Relaxed structures from a DFT study of W on Al's site in Ga3AlAs4 (P-43m)

They can include metastable forms and reference structures, such as a clean host or a free molecule. Learned potentials proposed many of the starting structures, and made any amorphous part.

A periodic cell (Al11As48Ga36W, atomic moments summing to 0.9 μB), relaxed in r2SCAN:
96
Lattice="5.6712 11.3425 5.6712 5.6712 5.6712 -11.3425 -5.6712 11.3425 -5.6712" pbc="T T T"
As 1.399 18.423 -15.605
Ga 0.018 14.164 -14.169
As 1.419 15.595 -12.754
As 4.248 24.089 -12.758
Ga 2.826 8.511 -11.337
Al 0 11.345 -11.343
Ga 2.837 14.174 -11.342
Al 0 17.011 -11.343
Ga 2.837 19.843 -11.34
As 4.25 9.93 -9.927
As 1.419 12.755 -9.926
As -1.416 15.594 -9.929
As 4.254 15.593 -9.925
As 1.416 18.426 -9.925
As 7.081 18.429 -9.928
As 4.256 21.264 -9.927
Ga 2.825 5.673 -8.498
Ga 0 8.504 -8.505
Ga 5.653 8.516 -8.496
Ga -2.825 11.344 -8.513
Ga 2.834 11.34 -8.502
Ga 0 14.175 -8.512
Ga 5.67 14.174 -8.506
Ga 2.837 17.012 -8.506
Ga 8.496 17.006 -8.513
Ga 5.67 19.847 -8.504
Ga 2.835 22.677 -8.507
Ga 8.506 22.679 -8.502
As 4.251 7.084 -7.082
As 1.414 9.923 -7.086
As 7.09 9.921 -7.086
As -1.411 12.759 -7.09
As 4.253 12.756 -7.086
As 1.415 15.594 -7.09
As 7.081 15.59 -7.087
As 4.256 18.426 -7.086
As 1.413 21.265 -7.088
As 7.08 21.269 -7.086
As 4.251 24.099 -7.09
Al 0.002 5.667 -5.668
Ga -2.829 8.496 -5.664
Ga 2.83 8.503 -5.671
Al -0.003 11.339 -5.671
Al 5.666 11.335 -5.672
Ga -2.825 14.183 -5.675
Ga 2.832 14.175 -5.672
Ga 8.496 14.164 -5.672
Al 0.002 17.013 -5.673
Al 5.673 17.011 -5.671
Ga 2.836 19.848 -5.674
As 1.415 7.084 -4.252
As -1.41 9.919 -4.252
As 4.25 9.921 -4.255
As 7.08 12.748 -4.251
As 1.415 12.754 -4.255
As -1.407 15.596 -4.254
As 4.253 15.595 -4.258
As 9.94 15.601 -4.261
As 1.423 18.426 -4.253
As 7.081 18.429 -4.251
As 4.26 21.263 -4.259
Ga 0.017 2.845 -2.843
Ga 2.838 5.668 -2.838
Ga 0.001 8.503 -2.831
Ga 5.669 8.503 -2.838
Ga -2.829 11.336 -2.832
Ga 2.835 11.34 -2.834
Ga 0.004 14.175 -2.834
Ga 5.665 14.174 -2.838
Ga 2.838 17.006 -2.831
Ga -0.017 19.831 -2.846
As 1.421 4.258 -1.414
As -1.417 7.083 -1.416
As 4.254 7.084 -1.417
As 1.418 9.922 -1.414
As -1.411 12.757 -1.414
As 4.254 12.755 -1.415
As 1.417 15.593 -1.412
As 7.08 15.589 -1.414
As 4.259 18.423 -1.415
As 1.401 21.27 -1.411
Al -0.001 5.669 0
Ga 2.837 8.503 0
Al -0.001 11.335 0
Al 5.67 11.34 0
Ga 2.837 14.173 0.002
Ga 8.504 14.176 -0.001
Al -0.001 17.009 0
As 1.415 7.085 1.416
As 4.253 9.924 1.412
As 7.09 12.754 1.414
As 4.253 15.594 1.418
As 1.42 18.418 1.418
Ga 2.834 5.665 2.83
As 4.267 12.751 4.261
W 5.67 11.341 5.669

A periodic cell (Al5As24Ga18W, charge +2, net moment 1 μB), relaxed in HSE06:
48
Lattice="-5.6712 -5.6712 5.6712 -5.6712 5.6712 5.6712 -5.6712 0 -11.3425" pbc="T T T"
As -7.076 1.427 -7.079
Ga -8.462 -2.8 -5.722
Al -5.665 0.003 -5.657
Ga -8.48 2.816 -5.618
As -9.947 -4.234 -4.277
As -7.083 -1.419 -4.257
As -9.915 1.396 -4.259
As -12.718 4.236 -4.288
Ga -2.87 -0.053 -2.869
Ga -11.376 -2.796 -2.808
Ga -8.492 -0.01 -2.832
Ga -11.27 2.814 -2.818
Ga -5.67 2.827 -2.831
As -7.093 -4.245 -1.439
As -9.91 -1.421 -1.419
As -4.28 -1.413 -1.418
As -12.741 1.422 -1.425
As -7.087 1.416 -1.425
As -9.92 4.267 -1.405
Ga -8.503 -2.849 -0.007
Al -11.318 0.003 -0.01
Al -5.69 0.004 -0.002
Ga -8.503 2.826 -0.008
As -9.917 -4.245 1.422
As -12.729 -1.413 1.404
As -7.097 -1.421 1.408
As -9.918 1.416 1.41
As -4.271 1.425 1.414
As -7.089 4.268 1.39
Ga -5.631 -2.797 2.793
Ga -8.518 -0.01 2.819
Ga -11.338 2.825 2.815
Ga -5.74 2.818 2.804
Ga -14.142 -0.053 2.852
Ga -2.85 0.063 2.851
As -9.926 -1.418 4.244
As -4.238 -1.408 4.236
As -7.091 1.395 4.245
As -7.061 -4.236 4.265
As -4.302 4.244 4.284
Al -11.345 0.004 5.643
Ga -8.53 2.811 5.604
W -5.673 -5.658 5.672
Ga -8.547 -2.801 5.707
Al -5.668 0.005 5.665
As -7.1 -1.404 7.093
As -9.934 1.421 7.07
Ga -8.485 0.062 8.477

A periodic cell (Al5As24Ga18W, charge +1, net moment 2 μB), relaxed in HSE06:
48
Lattice="-5.6712 -5.6712 5.6712 -5.6712 5.6712 5.6712 -5.6712 0 -11.3425" pbc="T T T"
Ga -8.524 0.032 -8.485
As -7.085 1.427 -7.083
Ga -8.486 -2.808 -5.7
Al -5.67 0.002 -5.667
Ga -8.493 2.824 -5.637
As -7.086 -1.416 -4.254
As -9.918 1.406 -4.25
As -9.915 -4.241 -4.241
Ga -2.866 -0.029 -2.862
Ga -11.364 -2.807 -2.815
Ga -8.495 -0.003 -2.831
Ga -11.302 2.821 -2.821
Ga -5.673 2.833 -2.83
As -7.086 -4.244 -1.42
As -9.915 -1.413 -1.415
As -4.269 -1.416 -1.419
As -12.758 1.424 -1.42
As -7.087 1.418 -1.416
As -9.921 4.26 -1.41
Ga -8.508 -2.842 -0.003
Al -11.337 0.004 -0.003
Al -5.678 0.003 0.002
Ga -8.507 2.831 -0.003
As -9.928 -4.245 1.416
As -12.745 -1.415 1.417
As -7.099 -1.415 1.412
As -1.428 -1.428 1.425
As -9.925 1.419 1.413
As -4.259 1.424 1.42
As -7.093 4.259 1.407
Ga -5.652 -2.807 2.812
Ga -8.519 -0.004 2.827
Ga -11.341 2.832 2.825
Ga -5.713 2.823 2.819
Ga -14.149 -0.028 2.858
As -7.101 -4.242 4.24
As -7.095 1.405 4.248
As -9.929 -1.414 4.25
As -4.256 -1.409 4.252
As -4.252 4.25 4.25
Ga -8.523 2.82 5.634
W -5.676 -5.661 5.675
Ga -8.53 -2.808 5.694
Al -11.345 0.001 5.664
Al -5.673 0.009 5.672
As -7.091 -1.407 7.09
As -9.932 1.426 7.083
Ga -8.492 0.034 8.483

A periodic cell (Al5As24Ga18W, net moment 1 μB), relaxed in HSE06:
48
Lattice="-5.6712 -5.6712 5.6712 -5.6712 5.6712 5.6712 -5.6712 0 -11.3425" pbc="T T T"
Ga -8.513 0.019 -8.499
As -7.074 1.42 -7.093
Ga -8.496 -2.815 -5.683
Al -5.664 0.005 -5.673
Ga -8.501 2.821 -5.671
As -9.924 -4.254 -4.257
As -7.084 -1.403 -4.258
As -9.919 1.406 -4.253
Ga -11.344 -2.815 -2.83
Ga -5.676 -2.831 -2.845
Ga -8.498 0.005 -2.831
Ga -2.852 -0.02 -2.846
Ga -11.326 2.822 -2.831
As -7.095 -4.246 -1.423
As -9.92 -1.403 -1.411
As -4.264 -1.424 -1.417
As -12.76 1.421 -1.414
As -7.081 1.422 -1.415
As -9.922 4.257 -1.415
Ga -8.508 -2.832 -0.003
Al -11.347 0.003 0.002
Al -5.669 0.003 -0.001
W -0.006 0.005 0.003
Ga -8.506 2.838 -0.002
As -9.921 -4.246 1.418
As -12.751 -1.426 1.414
As -7.094 -1.407 1.408
As -9.931 1.423 1.412
As -4.256 1.422 1.413
As -7.092 4.256 1.413
Ga -11.338 -2.831 2.84
Ga -5.67 -2.815 2.827
Ga -14.163 -0.022 2.841
Ga -8.516 0.004 2.828
Ga -5.688 2.825 2.831
As -7.093 -4.253 4.255
As -9.931 -1.401 4.254
As -4.252 -1.405 4.251
As -7.095 1.406 4.252
As -4.261 4.255 4.26
Ga -8.52 -2.815 5.677
Al -11.352 0.006 5.671
Al -5.673 0.004 5.672
Ga -8.518 2.817 5.665
As -7.093 -1.405 7.091
As -9.942 1.418 7.093
As -7.09 4.247 7.087
Ga -8.502 0.02 8.496

A periodic cell (Al5As24Ga18W, charge -2, net moment 1 μB), relaxed in HSE06 with forces of up to 0.12 eV/Å left:
48
Lattice="-5.6712 -5.6712 5.6712 -5.6712 5.6712 5.6712 -5.6712 0 -11.3425" pbc="T T T"
As -9.941 -1.399 -7.068
As -7.067 1.434 -7.105
Ga -8.519 -2.82 -5.651
Al -11.342 0.013 -5.669
Al -5.655 0.03 -5.681
Ga -8.491 2.848 -5.699
W -11.354 5.591 -5.653
As -9.96 -4.3 -4.32
As -12.734 -1.407 -4.274
As -7.08 -1.365 -4.26
As -9.925 1.446 -4.256
Ga -11.299 -2.835 -2.871
Ga -14.146 0.008 -2.852
Ga -5.683 -2.796 -2.832
Ga -8.506 0.035 -2.837
Ga -2.822 0.038 -2.818
Ga -11.362 2.852 -2.826
As -7.097 -4.228 -1.411
As -15.563 -1.37 -1.427
As -9.928 -1.372 -1.407
As -4.261 -1.401 -1.417
As -12.762 1.432 -1.401
As -7.077 1.445 -1.421
As -9.914 4.275 -1.42
Ga -8.503 -2.785 -0.002
Al -11.348 0.024 0.013
Al -5.663 0.026 -0.005
Ga -8.506 2.862 0.002
As -9.909 -4.227 1.411
As -12.747 -1.407 1.424
As -7.08 -1.375 1.41
As -9.932 1.445 1.426
As -4.25 1.437 1.406
As -7.097 4.273 1.422
As -1.471 -1.401 1.452
Ga -11.324 -2.801 2.836
Ga -14.182 0.036 2.816
Ga -8.502 0.033 2.838
Ga -5.643 2.86 2.839
Ga -5.698 -2.834 2.867
Ga -2.86 0.022 2.856
As -7.035 -4.302 4.313
As -9.926 -1.368 4.262
As -7.086 1.446 4.261
Ga -8.481 -2.826 5.644
Al -11.356 0.026 5.683
Ga -8.532 2.836 5.697
As -9.942 1.422 7.112

A periodic cell (Al5As24Ga18W, charge +3), relaxed in HSE06 with forces of up to 0.12 eV/Å left:
48
Lattice="-5.6712 -5.6712 5.6712 -5.6712 5.6712 5.6712 -5.6712 0 -11.3425" pbc="T T T"
As -7.046 -1.378 -9.957
Ga -8.55 0.086 -8.461
As -9.916 -1.412 -7.093
As -7.084 1.431 -7.07
Ga -8.449 -2.79 -5.727
Al -5.675 -0.002 -5.648
Ga -8.468 2.805 -5.585
As -9.943 -4.258 -4.267
As -9.916 1.39 -4.252
As -7.083 -1.427 -4.242
Ga -2.899 -0.061 -2.881
Ga -11.397 -2.784 -2.792
Ga -8.487 -0.015 -2.823
Ga -11.239 2.802 -2.793
Ga -5.679 2.819 -2.828
As -7.084 -4.242 -1.424
As -9.902 -1.428 -1.419
As -4.286 -1.408 -1.41
As -12.74 1.426 -1.424
As -7.093 1.416 -1.418
As -9.919 4.275 -1.395
Ga -8.51 -2.861 -0.001
Al -11.312 -0.001 -0.01
Al -5.707 -0.004 0.008
Ga -8.505 2.815 -0.001
As -9.932 -4.243 1.422
As -12.729 -1.405 1.411
As -7.115 -1.432 1.418
As -9.92 1.416 1.414
As -4.28 1.426 1.419
As -7.097 4.278 1.394
Ga -5.618 -2.785 2.788
Ga -8.528 -0.015 2.82
Ga -11.338 2.816 2.821
Ga -5.775 2.804 2.786
Ga -14.12 -0.059 2.878
As -9.934 -1.425 4.24
As -7.095 1.39 4.247
As -7.076 -4.262 4.271
As -4.304 4.299 4.287
Al -11.34 0 5.647
Ga -8.543 2.802 5.581
W -5.677 -5.646 5.677
Ga -8.568 -2.787 5.725
Al -5.669 0.01 5.667
As -7.096 -1.406 7.088
As -9.93 1.429 7.073
Ga -8.46 0.085 8.454

A periodic cell (Al5As24Ga18W, charge -3), relaxed in HSE06 with forces of up to 0.25 eV/Å left:
48
Lattice="-5.6712 -5.6712 5.6712 -5.6712 5.6712 5.6712 -5.6712 0 -11.3425" pbc="T T T"
As -7.057 1.414 -7.119
Al -5.648 0.023 -5.678
Ga -8.488 2.836 -5.726
Ga -8.543 -2.846 -5.618
W -11.376 5.457 -5.617
As -9.99 -4.375 -4.367
As -7.083 -1.353 -4.261
As -9.935 1.443 -4.271
Ga -11.272 -2.877 -2.904
Ga -14.135 -0.01 -2.866
Ga -5.688 -2.784 -2.835
Ga -8.516 0.04 -2.839
Ga -2.811 0.039 -2.803
Ga -11.379 2.833 -2.819
As -7.111 -4.232 -1.422
As -15.549 -1.369 -1.443
As -9.945 -1.374 -1.417
As -4.258 -1.413 -1.407
As -12.778 1.42 -1.388
As -7.072 1.443 -1.434
As -9.92 4.264 -1.426
Ga -8.501 -2.758 -0.009
Al -11.35 0.017 0.011
Al -5.667 0.021 -0.016
Ga -8.507 2.855 -0.003
As -9.894 -4.229 1.403
As -12.748 -1.421 1.409
As -7.069 -1.368 1.405
As -9.941 1.441 1.427
As -4.247 1.432 1.386
As -7.103 4.264 1.424
As -1.529 -1.441 1.494
Ga -11.318 -2.794 2.827
Ga -14.194 0.025 2.795
Ga -8.499 0.037 2.83
Ga -5.626 2.856 2.833
Ga -5.734 -2.87 2.888
Ga -2.887 0.019 2.864
As -9.923 -1.365 4.259
As -4.281 -1.434 4.279
As -7.08 1.441 4.263
As -6.985 -4.384 4.352
Ga -8.453 -2.862 5.599
Al -11.369 0.017 5.674
Al -5.675 -0.02 5.671
Ga -8.551 2.805 5.706
As -7.058 -1.449 7.052
As -9.964 1.396 7.124

A periodic cell (Al5As24Ga18W, charge -1, net moment 2 μB), relaxed in HSE06:
48
Lattice="-5.6712 -5.6712 5.6712 -5.6712 5.6712 5.6712 -5.6712 0 -11.3425" pbc="T T T"
As -7.068 1.41 -7.11
Ga -8.504 -2.823 -5.663
Al -5.655 0.015 -5.678
Ga -8.49 2.826 -5.702
W -11.359 5.58 -5.649
As -9.932 -4.291 -4.302
As -7.081 -1.381 -4.26
As -9.923 1.428 -4.261
Ga -11.315 -2.845 -2.862
Ga -14.137 0.001 -2.868
Ga -5.683 -2.817 -2.844
Ga -8.506 0.021 -2.836
Ga -2.84 -0.007 -2.823
Ga -11.357 2.835 -2.834
As -7.101 -4.245 -1.428
As -15.549 -1.38 -1.444
As -9.924 -1.398 -1.416
As -4.269 -1.423 -1.41
As -12.764 1.42 -1.41
As -7.081 1.433 -1.419
As -9.921 4.258 -1.425
Ga -8.506 -2.815 -0.005
Al -11.346 0.008 0
Al -5.673 0.011 0
Ga -8.507 2.848 -0.002
As -9.91 -4.242 1.421
As -12.747 -1.429 1.408
As -7.092 -1.398 1.41
As -9.934 1.431 1.415
As -4.256 1.428 1.407
As -7.095 4.258 1.422
As -1.495 -1.415 1.467
Ga -11.331 -2.818 2.838
Ga -14.173 -0.011 2.817
Ga -8.509 0.021 2.831
Ga -5.655 2.846 2.842
Ga -5.694 -2.842 2.853
Ga -2.881 0.013 2.865
As -7.063 -4.296 4.29
As -9.929 -1.386 4.257
As -4.275 -1.419 4.274
As -7.092 1.428 4.259
Ga -8.5 -2.831 5.651
Al -11.359 0.01 5.676
Al -5.673 0.001 5.67
Ga -8.538 2.815 5.691
As -7.065 -1.423 7.063
As -9.948 1.402 7.111

A periodic cell (Al5As24Ga18W, charge -1), relaxed in HSE06 with forces of up to 0.13 eV/Å left:
48
Lattice="-5.6712 -5.6712 5.6712 -5.6712 5.6712 5.6712 -5.6712 0 -11.3425" pbc="T T T"
As -7.08 1.421 -7.099
Ga -8.512 -2.83 -5.668
Al -5.665 0.005 -5.692
Ga -8.507 2.834 -5.693
As -9.948 -4.269 -4.278
As -7.076 -1.404 -4.267
As -9.924 1.417 -4.257
As -4.255 1.413 -4.266
Ga -11.326 -2.827 -2.844
Ga -5.678 -2.831 -2.834
Ga -8.507 0.003 -2.844
Ga -2.83 0.016 -2.834
Ga -11.356 2.834 -2.841
As -7.09 -4.257 -1.41
As -9.928 -1.397 -1.404
As -4.254 -1.42 -1.425
As -12.757 1.416 -1.41
As -7.084 1.419 -1.421
As -9.918 4.253 -1.424
Ga -8.509 -2.83 -0.003
Al -11.353 0.004 0.013
Al -5.663 0.003 -0.011
Ga -8.507 2.84 -0.002
As -12.76 -1.422 1.424
As -7.088 -1.401 1.403
As -1.412 -1.404 1.406
As -9.928 1.42 1.419
As -4.258 1.416 1.41
As -7.095 4.253 1.419
Ga -11.336 -2.832 2.831
Ga -5.688 -2.828 2.843
Ga -14.183 0.015 2.827
Ga -8.508 0.003 2.841
Ga -2.84 -0.006 2.835
Ga -5.66 2.835 2.839
As -7.072 -4.268 4.276
As -9.939 -1.402 4.263
As -4.262 -1.407 4.259
As -7.092 1.417 4.256
Ga -8.504 -2.829 5.663
Al -11.352 0.007 5.688
Al -5.673 0.004 5.672
Ga -8.51 2.832 5.69
W -5.674 5.66 5.671
As -7.083 -1.408 7.083
As -9.936 1.421 7.098
Ga -8.504 -0.005 8.505
As -9.936 -1.4 9.936

A periodic cell (Al5As24Ga18W, charge -2, net moment 3 μB), relaxed in HSE06:
48
Lattice="-5.6712 -5.6712 5.6712 -5.6712 5.6712 5.6712 -5.6712 0 -11.3425" pbc="T T T"
As -7.106 -1.376 -9.881
As -9.939 -1.436 -7.054
As -7.082 1.413 -7.104
Al -11.335 -0.007 -5.663
Al -5.666 0.024 -5.693
Ga -8.505 2.863 -5.711
Ga -8.513 -2.86 -5.629
As -12.722 -1.44 -4.27
As -7.076 -1.375 -4.259
As -9.927 1.445 -4.262
As -9.884 -4.336 -4.236
Ga -11.288 -2.87 -2.857
Ga -2.86 0.006 -2.872
Ga -5.673 -2.797 -2.822
Ga -14.134 -0.025 -2.845
Ga -8.506 0.036 -2.843
Ga -11.374 2.845 -2.825
As -7.06 -4.217 -1.371
As -9.924 -1.381 -1.413
As -4.242 -1.406 -1.406
As -15.575 -1.338 -1.41
As -12.756 1.401 -1.39
As -7.07 1.442 -1.419
As -9.918 4.255 -1.41
Ga -8.498 -2.781 0.006
Al -11.341 0.009 0.023
Al -5.658 0.022 -0.004
W -0.028 0.013 0.005
Ga -8.5 2.848 0.007
As -9.937 -4.22 1.385
As -12.753 -1.412 1.427
As -7.075 -1.371 1.42
As -9.931 1.442 1.435
As -4.241 1.416 1.411
As -7.077 4.252 1.425
Ga -11.324 -2.803 2.836
Ga -5.693 -2.851 2.853
Ga -14.137 0.01 2.879
Ga -8.493 0.039 2.854
Ga -2.862 -0.017 2.863
Ga -5.617 2.862 2.859
As -7.121 -4.296 4.211
As -9.924 -1.372 4.271
As -7.072 1.443 4.276
Ga -8.486 -2.846 5.641
Al -11.334 0.027 5.708
Ga -8.496 2.856 5.723
As -9.912 1.409 7.121

A periodic cell (Al5As24Ga18W, charge -2, net moment 5 μB), relaxed in HSE06:
48
Lattice="-5.6712 -5.6712 5.6712 -5.6712 5.6712 5.6712 -5.6712 0 -11.3425" pbc="T T T"
As -9.933 -1.424 -7.065
As -7.06 1.389 -7.118
As -9.9 4.227 -7.097
W -11.343 -5.648 -5.662
Al -11.335 -0.007 -5.663
Al -5.644 0.022 -5.691
Ga -8.49 2.821 -5.715
Ga -8.507 -2.827 -5.63
As -12.735 -1.423 -4.262
As -7.056 -1.368 -4.254
As -9.921 1.435 -4.255
As -9.881 -4.223 -4.21
As -12.773 4.222 -4.226
Ga -11.304 -2.831 -2.837
Ga -5.666 -2.796 -2.813
Ga -14.168 -0.045 -2.812
Ga -8.503 0.028 -2.836
Ga -2.829 0.037 -2.843
Ga -11.38 2.821 -2.82
As -7.071 -4.218 -1.375
As -9.932 -1.362 -1.392
As -4.223 -1.41 -1.407
As -12.773 1.398 -1.373
As -7.071 1.448 -1.424
As -9.918 4.251 -1.426
Ga -8.499 -2.773 0.006
Al -11.349 0.018 0.04
Al -5.653 0.017 -0.026
Ga -8.5 2.854 0.006
As -9.925 -4.217 1.392
As -12.776 -1.41 1.42
As -7.068 -1.362 1.407
As -9.927 1.447 1.437
As -4.229 1.397 1.387
As -7.078 4.249 1.438
Ga -11.334 -2.796 2.826
Ga -5.692 -2.828 2.85
Ga -2.832 -0.045 2.825
Ga -5.617 2.823 2.836
Ga -14.165 0.039 2.854
Ga -8.496 0.03 2.851
As -7.118 -4.219 4.221
As -9.943 -1.37 4.268
As -7.076 1.435 4.271
Ga -8.492 -2.826 5.645
Al -11.353 0.021 5.708
Ga -8.509 2.822 5.727
As -9.937 1.391 7.133

A periodic cell (Al5As24Ga18W, net moment 3 μB), relaxed in HSE06:
48
Lattice="-5.6712 -5.6712 5.6712 -5.6712 5.6712 5.6712 -5.6712 0 -11.3425" pbc="T T T"
As -9.956 -1.43 -7.055
As -7.079 1.414 -7.1
Ga -8.487 -2.829 -5.681
Al -5.66 0.009 -5.674
Ga -8.477 2.834 -5.676
As -9.924 -4.275 -4.292
As -7.086 -1.398 -4.261
As -9.92 1.435 -4.263
Ga -11.333 -2.846 -2.854
Ga -14.111 0.015 -2.896
Ga -5.679 -2.823 -2.843
Ga -8.503 0.016 -2.841
Ga -2.853 -0.002 -2.834
Ga -11.333 2.846 -2.832
As -15.509 -1.394 -1.482
As -7.093 -4.241 -1.422
As -9.92 -1.41 -1.429
As -4.273 -1.413 -1.415
As -12.75 1.422 -1.425
As -7.085 1.427 -1.42
As -9.915 4.265 -1.422
Ga -8.506 -2.819 -0.004
Al -11.335 0.004 -0.008
Al -5.682 0.006 0.006
Ga -8.508 2.841 -0.003
As -9.919 -4.239 1.416
As -12.742 -1.415 1.413
As -7.094 -1.411 1.425
As -9.929 1.427 1.415
As -4.267 1.426 1.422
As -7.101 4.264 1.419
As -1.523 -1.412 1.493
Ga -11.334 -2.824 2.838
Ga -5.678 -2.844 2.848
Ga -14.161 -0.005 2.829
Ga -8.51 0.016 2.836
Ga -5.683 2.849 2.832
Ga -2.908 0.019 2.895
As -7.082 -4.276 4.284
As -9.926 -1.4 4.257
As -7.095 1.435 4.261
Ga -8.522 -2.829 5.675
Al -11.355 0.005 5.672
Al -5.673 0.012 5.671
Ga -8.545 2.827 5.672
W -5.682 5.559 5.682
As -7.058 -1.43 7.055
As -9.939 1.409 7.101

A periodic cell (Al5As24Ga18W, charge +2, net moment 1 μB), relaxed in DD-RSH-CAM:
48
Lattice="-5.6712 -5.6712 5.6712 -5.6712 5.6712 5.6712 -5.6712 0 -11.3425" pbc="T T T"
As -7.07 1.419 -7.083
Ga -8.458 -2.801 -5.723
Al -5.666 0.002 -5.66
Ga -8.479 2.809 -5.628
As -9.941 -4.233 -4.269
As -7.076 -1.416 -4.261
As -9.913 1.393 -4.258
As -12.717 4.244 -4.281
Ga -2.873 -0.051 -2.872
Ga -11.37 -2.793 -2.804
Ga -8.481 -0.009 -2.831
Ga -11.274 2.809 -2.817
Ga -5.674 2.831 -2.833
As -9.907 -1.411 -1.414
As -4.276 -1.414 -1.412
As -12.741 1.414 -1.423
As -7.08 1.417 -1.418
As -9.926 4.267 -1.402
Ga -8.505 -2.852 -0.01
Al -11.323 0 -0.009
Al -5.687 0.001 -0.003
Ga -8.503 2.829 -0.009
As -9.926 -4.246 1.418
As -12.735 -1.411 1.401
As -7.1 -1.415 1.399
As -9.925 1.417 1.402
As -4.269 1.418 1.407
As -7.086 4.268 1.394
Ga -5.639 -2.793 2.789
Ga -8.526 -0.01 2.813
Ga -11.335 2.828 2.815
Ga -5.734 2.811 2.801
Ga -14.14 -0.051 2.861
Ga -2.861 0.054 2.859
As -9.933 -1.411 4.247
As -4.251 -1.412 4.247
As -12.752 1.423 4.239
As -7.093 1.392 4.242
As -7.065 -4.235 4.259
As -4.305 4.251 4.282
Ga -8.526 2.807 5.612
W -5.678 -5.643 5.674
Ga -8.548 -2.799 5.703
Al -11.345 0.002 5.653
Al -5.668 0.014 5.664
As -7.087 -1.406 7.084
As -9.937 1.419 7.074
Ga -8.479 0.053 8.469

A periodic cell (Al5As24Ga18W, charge +1, net moment 2 μB), relaxed in DD-RSH-CAM:
48
Lattice="-5.6712 -5.6712 5.6712 -5.6712 5.6712 5.6712 -5.6712 0 -11.3425" pbc="T T T"
Ga -8.524 0.031 -8.486
As -7.081 1.423 -7.08
Ga -8.486 -2.808 -5.7
Al -5.671 0.003 -5.666
Ga -8.493 2.823 -5.637
As -7.082 -1.412 -4.259
As -9.922 1.402 -4.254
As -9.918 -4.245 -4.245
Ga -2.866 -0.03 -2.862
Ga -11.364 -2.807 -2.816
Ga -8.495 -0.004 -2.832
Ga -11.302 2.821 -2.822
Ga -5.673 2.833 -2.831
As -7.082 -4.249 -1.417
As -9.92 -1.409 -1.41
As -4.274 -1.411 -1.414
As -12.753 1.42 -1.417
As -7.082 1.414 -1.413
As -9.926 4.265 -1.404
Ga -8.508 -2.843 -0.004
Al -11.338 0.005 -0.003
Al -5.679 0.004 0.003
Ga -8.507 2.83 -0.004
As -9.931 -4.249 1.413
As -12.74 -1.411 1.413
As -7.095 -1.411 1.407
As -9.929 1.415 1.409
As -4.263 1.42 1.416
As -7.089 4.263 1.402
Ga -5.652 -2.807 2.812
Ga -8.519 -0.005 2.827
Ga -11.341 2.832 2.824
Ga -5.713 2.823 2.819
Ga -14.149 -0.029 2.858
As -7.097 -4.246 4.243
As -9.934 -1.41 4.255
As -4.261 -1.404 4.257
As -7.091 1.4 4.251
As -4.256 4.255 4.256
Ga -8.523 2.819 5.634
W -5.677 -5.66 5.676
Ga -8.53 -2.809 5.694
Al -11.346 0.002 5.665
Al -5.673 0.01 5.672
As -7.086 -1.403 7.085
As -9.936 1.422 7.08
As -7.095 4.247 7.092
Ga -8.492 0.033 8.482

A periodic cell (Al5As24Ga18W, net moment 1 μB), relaxed in DD-RSH-CAM:
48
Lattice="-5.6712 -5.6712 5.6712 -5.6712 5.6712 5.6712 -5.6712 0 -11.3425" pbc="T T T"
As -7.07 1.416 -7.09
Ga -8.496 -2.815 -5.684
Al -5.665 0.006 -5.673
Ga -8.501 2.82 -5.671
As -9.927 -4.258 -4.26
As -7.08 -1.399 -4.263
As -9.923 1.402 -4.257
Ga -11.343 -2.814 -2.83
Ga -5.676 -2.831 -2.845
Ga -8.498 0.004 -2.832
Ga -2.852 -0.022 -2.847
Ga -11.326 2.822 -2.832
As -7.09 -4.25 -1.42
As -9.925 -1.399 -1.405
As -4.268 -1.419 -1.412
As -12.755 1.416 -1.411
As -7.077 1.418 -1.411
As -9.926 4.261 -1.41
Ga -8.509 -2.832 -0.004
Al -11.347 0.004 0.002
Al -5.67 0.004 -0.001
W -0.006 0.006 0.004
Ga -8.506 2.838 -0.003
As -9.925 -4.251 1.415
As -12.747 -1.422 1.409
As -7.09 -1.403 1.403
As -9.934 1.419 1.409
As -4.26 1.418 1.41
As -7.088 4.26 1.408
Ga -11.338 -2.83 2.84
Ga -5.67 -2.815 2.827
Ga -14.163 -0.023 2.84
Ga -8.516 0.003 2.827
Ga -2.842 0.018 2.844
Ga -5.688 2.825 2.831
As -7.088 -4.257 4.258
As -9.936 -1.396 4.259
As -4.257 -1.4 4.256
As -7.091 1.402 4.255
As -4.266 4.26 4.265
Ga -8.52 -2.815 5.677
Al -11.353 0.007 5.671
Al -5.673 0.005 5.672
Ga -8.518 2.816 5.665
As -7.088 -1.401 7.086
As -9.945 1.414 7.089
As -7.085 4.251 7.082
Ga -8.502 0.019 8.496

A periodic cell (Al5As24Ga18W, charge -2, net moment 1 μB), relaxed in DD-RSH-CAM:
48
Lattice="-5.6712 -5.6712 5.6712 -5.6712 5.6712 5.6712 -5.6712 0 -11.3425" pbc="T T T"
As -9.942 -1.401 -7.062
As -7.058 1.425 -7.108
Al -11.342 0.01 -5.668
Al -5.652 0.028 -5.681
Ga -8.489 2.846 -5.711
W -11.355 5.579 -5.652
Ga -8.526 -2.826 -5.64
As -9.966 -4.301 -4.317
As -7.078 -1.362 -4.265
As -9.929 1.448 -4.266
Ga -11.297 -2.834 -2.872
Ga -14.148 0.008 -2.853
Ga -5.681 -2.792 -2.832
Ga -8.511 0.038 -2.84
Ga -2.821 0.045 -2.815
Ga -11.368 2.847 -2.825
As -7.093 -4.229 -1.407
As -15.562 -1.369 -1.431
As -9.936 -1.368 -1.406
As -4.255 -1.4 -1.411
As -12.764 1.427 -1.39
As -7.074 1.445 -1.421
As -9.918 4.278 -1.423
Ga -8.503 -2.78 -0.002
Al -11.349 0.024 0.018
Al -5.662 0.026 -0.01
Ga -8.506 2.865 0
As -9.911 -4.229 1.406
As -12.752 -1.405 1.419
As -7.071 -1.371 1.409
As -9.934 1.444 1.425
As -4.25 1.435 1.397
As -7.095 4.276 1.423
As -1.468 -1.4 1.457
Ga -11.325 -2.797 2.834
Ga -14.183 0.042 2.816
Ga -8.496 0.036 2.841
Ga -5.637 2.86 2.838
Ga -5.701 -2.833 2.871
Ga -2.862 0.019 2.855
As -7.031 -4.301 4.313
As -9.928 -1.364 4.265
As -7.079 1.448 4.269
Ga -8.479 -2.828 5.635
Al -11.359 0.024 5.684
Ga -8.529 2.836 5.707
As -7.064 -1.408 7.065
As -9.952 1.418 7.112
